Compound & Symmetry & Case & Theory & Remark & ΔH$_f$ [eV per atom] \\
\hline
ScAuCd & P4/mmm & - & OFR2 & - & -0.52 \\
Al2SeSBrCl & Pm & 1 + 1 superlattice & TPSS & doubtful: it includes the strain energy of another functional's geometry & -1.16 \\
CrMoB & P4/mbm & superlattice period 1 + 1 & MACE-MPA-0 (machine-learned potential) & - & -0.31 \\
NbRu$_2$Ti & P4/mmm & - & PBEsol & - & -0.45 \\